Calculated properties

rhombohedral SrCdSn2O6 (space group R-3); HSE06 hybrid DFT; heat of formation: -1.84 eV atom⁻¹
cubic ScHfOsIr (space group F-43m); r2SCAN meta-GGA; electrical resistivity due to phonon scattering at room temperature in the direction of highest conductivity, calculated with r²SCAN: 11.32 μΩ-cm; ρ_max/ρ_min over crystal directions in r2SCAN: 1.00; ρph(77 K) from Ziman's formula with r2SCAN: 1.66 μΩ-cm; temperature coefficient of resistivity (TCR) due to electron-phonon scattering at room temperature, calculated with r2SCAN: 0.367 % per K; electron momentum relaxation time at room temperature (Drude model): 82.7 fs; unscreened plasma frequency ωp from the r²SCAN functional: 2.29 eV
tetragonal RbInTe2 (space group I4/mcm), temperature: 300; HSE06 hybrid DFT; κph at room temperature along the most thermally conductive direction, from the BTE at the HSE06 level: 1.88 W/(m K); average isotopically pure lattice thermal conductivity at room temperature (BTE, HSE06): 0.95 W/(m K); four-phonon scattering fraction for heat-carrying phonons at room temperature (BTE, HSE06): 19.7 %; Λ at κ_cum/κL = 0.5 (HSE06 phonon BTE, 300 K): 7.9 nm; κph(300 K) along a from HSE06 Boltzmann transport calculations: 0.48 W/(m K); b-axis lattice thermal conductivity at room temperature (HSE06, phonon BTE): 0.48 W/(m K)
cubic LiCo2Si (space group Fm-3m); r2SCAN meta-GGA; magnetic moment: 0.00 μB per atom
tetragonal La5PdSe4 (space group I4/mmm); r2SCAN meta-GGA; phonon-limited electrical resistivity at room temperature in the lowest-resistivity direction: 46.21 μΩ-cm
RbVCl6 (space group C2/c); r2SCAN+rVV10; shear elastic modulus: 10 GPa; E-modulus: 25 GPa
rhombohedral TlCu3In6GeSe13 (space group R3); an optimally tuned hybrid (PBE-based, with a spin-orbit correction); excess of the minimum direct energy gap over Eg as predicted by the optimally tuned hybrid: 0.00 eV
tetragonal CuCd2InS4 (space group I-4); HSE06 hybrid DFT; calculated Eg^dir: 1.49 eV
NaAgCu2O4 (space group P-1); r2SCAN+U (remark: without scattering by spins); r2SCAN+U phonon thermal conductivity in the a direction at room temperature from Boltzmann transport theory: 16.14 W/(m K); lattice contribution to the thermal conductivity along b at room temperature (Peierls–Boltzmann equation, r2SCAN with a Hubbard U correction): 7.76 W/(m K); r²SCAN+U Boltzmann transport lattice thermal conductivity κ_lat along [001] at room temperature: 13.09 W/(m K); maximum directional κL at room temperature from the r2SCAN+U phonon Boltzmann transport equation: 19.82 W/(m K); average lattice thermal conductivity of the isotopically pure crystal at room temperature (BTE, r2SCAN+U): 12.32 W/(m K)
monoclinic CsNa2Be6(BO3)5 (space group C2); r2SCAN meta-GGA; magnetic moment: 0.00 μB per atom
trigonal Pt2TiO6 (space group P-31m); r2SCAN+rVV10, at 300 K with vibrations; V(300 K) from r2SCAN with phonon contributions: 11.70 A^3/atom
double perovskite Ba2YSbO6 (space group Fm-3m); r2SCAN meta-GGA; shear elastic modulus: 86 GPa; E-modulus: 216 GPa